Simulation summary

[r²SCAN+U] NiSb2O6 (space group P42/mnm), at 600 K: upper cut-off frequency enclosing 50% of the integrated spectral thermal conductivity κ(ω) = 94 1/cm, upper cut-off frequency enclosing 90% of the integrated spectral thermal conductivity κ(ω) = 216 1/cm